Calculated properties

tetragonal Fr2CuF5 (No. 123) by N12-SX → largest spin moment on one atom 1.265 μB
tetragonal NbVRu4Zn2 (No. 123), -1% [110] uniaxial strain by r²SCAN → density of states within about 0.2 eV of the Fermi level 0.570 states/eV per atom, energy relative to the unstrained cell 1.469 meV/atom, uniaxial stress, positive in tension -3.091 GPa
cubic Au2Pb (No. 225) by r²SCAN → density of states within about 0.2 eV of the Fermi level 0.402 states/eV per atom, mean Fermi velocity 9.685 10⁵ m/s
Rb2SrCdAs2 (P-4m2) by r2SCAN+D4+SOC → volume 33 Å³/atom